| Formula | Space group | Case | Method | Remark | Result |
|---|---|---|---|---|---|
| InGaZnO4 in the amorphous state | - | O atom (bonded to 3 In and 1 Zn; 2.59 Å from the defect) at an O vacancy holding one H (charge -1; as H on metal; the missing O was bonded to 2 In and 2 Zn; nearest metals Zn at 1.6 Å, Zn at 2.2 Å, In at 2.3 Å, In at 2.6 Å and Zn at 3.1 Å) | HSE06 on r2SCAN geometries | such values missed their lab check; a learned potential made the glass; it may ionize in a larger cell; metals trap two of the electrons, and in HSE06 such forms are almost never as stable as charge +1; includes a lasting rearrangement of the glass; the sign means little, as η is near 1 | ¹⁷O quadrupolar coupling constant C_Q 3.37 MHz |
| adsorbed CH3C(CH)OH on Si-terminated NiSi2(111) | - | - | rev-vdW-DF2 | - | nearest-neighbour C_ads–Si_surf distance 1.84 Å; longest carbon-hydrogen bond length in the adsorbate 1.10 Å; max. C-C bond length (adsorbate) 1.50 Å; intra-adsorbate C–O bond length 1.35 Å; intra-adsorbate O–H bond length 0.99 Å |
| β-Si3N4 | P63/m | P on Si's site, charge -1, P relaxed off the site, like an interstitial beside a vacancy, no free-carrier scattering, 1e20 defects/cm³, averaged over directions | r2SCAN + T-matrix and Boltzmann transport | this method missed its lab check on dopants that give free carriers; the defect's scattering is probably a little low; this method makes the pure crystal's conductivity far too high | lattice thermal conductivity κ_L at 200 K 172 W/m·K; lattice thermal conductivity κ_L at 400 K 86.0 W/m·K; lattice thermal conductivity κ_L at 600 K 58.7 W/m·K |
| I2 intrinsic stacking fault on (0001) in a random hcp Ru0.833Mo0.167 alloy | - | without segregation | r2SCAN meta-GGA | rough | fault-normal dilatation 0.08 Å |
| the aqueous cleavage of the Ta-O bond of TaO(OH)2-OTaO(OH)2 (a cluster model of Ta2O5) by water (helped by NH3) | - | 3 further explicit waters, etchant at 1 mol/L, hydrolysis | r2SCAN-D4/SMD//B3LYP-D4 | this method missed its lab check; in ωB97M-V/SMD it lies below a neighboring minimum, so is no barrier from that side; includes the metal's uptake of water; the metal may hold too few waters; forms with a further bridge, which can be much lower, were left out | free energy barrier to Ta–O bond breaking measured from the isolated reactants at 25 °C -35.3 kJ mol⁻¹ |
| Si | - | substitutional Fe dopant (Fe_Si), charge -1, spin 5/2, about Td symmetry, nucleus: Si with 4 Si at 2.34 to 2.36 Å, 3.86 Å from the atom with the most spin, mean of 12 alike | HSE06 hybrid DFT | - | net spin within the atom's Voronoi cell 0.027 electrons; spin-up minus spin-down s occupation in the atom's PAW sphere 0.002 electrons; p-orbital spin population in the atom's PAW sphere 0.007 electrons; integrated d spin density inside the atomic PAW sphere 0.002 electrons |
| (101) face of alpha-cristobalite SiO2 carrying 4.9 hydroxyls per square nanometre as single silanols | - | C atom (in C4H12NSi; bonded to 3 H and Si; one of 2 alike) of the adsorbed product of the step O-H* + SiMe2(NMe2)2 → O-SiMe2(NMe2)* + HNMe2, coverage 0.61 per nm² | HSE06 ΔSCF on r2SCAN+rVV10 geometries | not checked against measurements; the product may have lower forms | C 1s binding energy shift relative to C bonded to 3 H and one Si in gas-phase SiMe2(NMe2)2 0.50 eV |
| aqueous [Ni(OH)3(H2O)3]⁻ | - | distorted octahedral, triplet | B3LYP-D4/C-PCM with no outer waters | - | minimum nickel–oxygen bond length to an OH ligand 2.024 Å; d_max(Ni–OH) 2.034 Å; shortest Ni–O(water) distance 2.214 Å; longest Ni–O(H2O) bond 2.279 Å |
| interstitial H in a stack with an a-ZrO2 dielectric and Pt(111) top and bottom electrodes | - | 2.2 Å from the electrode's outer plane at interface 1, 9.9×10¹³ per cm² | LAK | one site in one model; run without spin | Bader charge transfer from defect to electrode, in electrons gained by the electrode 0.41; Bader partial charge of H 0.57 e |
| oxygen vacancy near the Al2O3/GaN(0001) interface | - | 2.7 Å into the amorphous Al2O3 from interface 1, the Ga face, (0001), of GaN against Al2O3, total charge 0, reaction: the O vacancy + H2 → 2 H on its cations | HSE06 + transition-state theory with a kT/h prefactor | one path at one site in one model; the reactants have a lower arrangement; not checked against measurements | log10 of the zero-point-energy-corrected forward reaction frequency in Hz (s⁻¹) at 125 °C 10.9; log10 of the zero-point-energy-corrected forward reaction frequency in Hz (s⁻¹) at 400 °C 11.9 |
| the reaction RuCp2* → Ru(cyclo[CCHCHCHCH])(Cp)* + H* on Ru(0001) precovered with 1.9 (Cp) per nm² | - | 1.59 nm² cell | rev-vdW-DF2 | this method missed its lab check on clean surfaces' barriers; any barrier to entering the layer is left out | TS energy vs. gas-phase reactant -0.57 eV |
| an O vacancy with added 2 H near the interface of amorphous SiO2 on amorphous InGaZnO4 (model 2) | - | 1.7 Å into the amorphous SiO2 from interface 1 | TASK | one site in one model; one charge is only metastable; the passivant doesn't stay bonded at the defect; includes a wider rearrangement of the stack; its depth differs with its charge; the same calculation in HSE06 missed its lab check | ε(+3/+2) − E_VBM, a-InGaZnO4 -0.41 eV |
| Σ3 (111)[1-10] symmetric tilt grain boundary in bcc W | - | - | LAK + Landauer transport | the same calculation in r2SCAN missed its lab check | resistance-area product 1.68 fΩ m²; average probability of electron reflection 55.3 %; area-normalized Landauer conductance 0.3296 ×10¹⁵ S/m² |
| hcp Ti | - | B diffusing interstitially, path: the lowest for long-range travel within one plane | DFT (PBEsol) | this method missed its lab check | lowest eigenvalue of the saddle-point elastic dipole tensor relative to the orientation-averaged ground state (positive for lattice expansion) -11.9 eV; intermediate principal value of the saddle-point elastic dipole tensor relative to the orientation-averaged ground state (positive = expansive) 2.9 eV; largest eigenvalue of ΔP_ij = P_ij(saddle) − ⟨P_ij(ground state)⟩ averaged over orientations (positive for lattice expansion) 4.6 eV |
| the gas-phase abstraction SiCl4 + H → SiCl3 + HCl | - | - | transition-state theory with Eckart tunneling on PW6B95-D3(BJ)//ωB97X-D3(BJ) | - | log₁₀ of the rate coefficient in cm³ molecule⁻¹ s⁻¹ at 100 °C in the high-pressure limit -19.7; log₁₀ of the rate coefficient in cm³ molecule⁻¹ s⁻¹ at 200 °C in the high-pressure limit -17.7; log₁₀ of the rate coefficient in cm³ molecule⁻¹ s⁻¹ at 300 °C in the high-pressure limit -16.3; log₁₀ of the rate coefficient in cm³ molecule⁻¹ s⁻¹ at 400 °C in the high-pressure limit -15.4 |
| a-HfO2 slab with 6.7 surface OH per nm² | - | reaction [CH3O3S]* + HfCp(NMe2)3 → NMe2* + [CH3O3S]Hf(C5H5)(NMe2)2* (HfCp(NMe2)3 = (cyclopentadienyl)tris(dimethylamido)hafnium) at a full inhibitor layer of methanesulfonic acid (bound by MeSO3H + OH* → CH3SO3* + H2O; 4.2 per nm²), 1.19 nm² cell, gas at 10 Pa | transition-state theory on r2SCAN+rVV10 | not checked against measurements; from a constrained structure, not a true saddle; in the adsorbed product the ligand only bridges to the surface; one patch of a glass that a learned potential made; other bonds change too; the product can fall back, so it assumes a further step that takes 1 s; with estimated vibrations | log10(net TOF / s⁻¹) at 150 °C, without competing reactions -22.6; log10(net TOF / s⁻¹) at 250 °C, without competing reactions -19.7; log10(net TOF / s⁻¹) at 350 °C, without competing reactions -18.2 |
| gaseous SnCl3 | - | name: tin trichloride | ωB97X-D3(BJ) | - | zero-point energy E_ZP 0.091 eV |
| aqueous conversion of [Ni(C7H5N2)(H2O)5]⁺ (octahedral, triplet, ligand bound by 1 ring N) to [Ni(C7H6N2)(OH)(H2O)4]⁺ (octahedral, triplet, ligand bound by 1 ring N, protonated at ring N) | - | balanced by liquid water; ligand, in any protonation state: benzimidazole | r2SCAN-D4/SMD//B3LYP-D4 with no outer waters | not checked against measurements | standard-state Gibbs free energy change (25 °C) 7.3 kJ mol⁻¹ |
| CH2CCHCCH* → CH2CCHC* + CH* on Ni/Si-terminated NiSi(111) | - | - | optB88-vdW//rev-vdW-DF2 | the same calculation in rev-vdW-DF2 missed its lab check; the saddle has no imaginary mode on a rigid slab; a much lower path may exist | transition-state energy relative to the adsorbed reactant 2.08 eV; TS energy vs. gas-phase reactant -2.18 eV |
| SiBr4 on p(2×2)-O/Ir(111), 0.25 ML O in fcc hollows | - | coverage 0.98 per nm², reacted: split into SiBr2 (on Ir and O) and 2 × Br (on Ir), 2 Br-Si bonds opened | rev-vdW-DF2 | not checked against measurements; other products may be lower | reaction energy for chemisorption from the gas, with reaction at the surface (negative = exothermic) -3.08 eV |
| alpha-Al2O3 | R-3c | C interstitial (C_i), net spin 0 μB at charge +4 and 1 μB at charge +3, in a metastable form at charge +4 | DD-r2SCAN | the same atoms are lower as another defect; an unsure charge correction | total mass-weighted distortion ΔQ (+4/+3) 1.79 amu^½ Å; largest shift in atomic position between the relaxed +4 and +3 charge states 0.27 Å |
| amorphous In-Zn-O with In:Zn = 1:1 | - | O atom (bonded to 2 In and 2 Zn; 2.80 Å from the defect) at interstitial H (charge +1; as a hydroxyl; nearest metals Zn at 2.2 Å, Zn at 2.3 Å, In at 2.4 Å, Zn at 2.8 Å and In at 2.9 Å) | r2SCAN meta-GGA | not checked against measurements; a learned potential made the glass; without the cell's charged background, about 0.2 eV higher per unit of positive charge; with the core hole its sign may differ | O 1s BE shift (initial state only) vs. mean O BE of the defect-free film 0.30 eV; initial-state contribution to the O 1s binding energy shift, referenced to the same atom with no defect present 0.29 eV |
| the gas-phase dissociative electron attachment e⁻ + SrO → Sr + O⁻ | - | - | B2GP-PLYP-D3(BJ)//ωB97X-D3(BJ) | not checked against measurements | 0 K thermochemical limit for the reaction 2.85 eV |
| BaTiO3 in its perovskite form | - | (001) film at -1% biaxial strain, space group Cm, pseudocubic axes a ≤ b | PBEsol on r2SCAN+rVV10 geometries | not checked against measurements; functionals give different space groups | mean Born dynamical charge of oxygen in the a direction -3.13 e; mean oxygen dynamical effective charge along the b axis -3.13 e; average dynamical effective charge of oxygen in the c direction -2.82 e |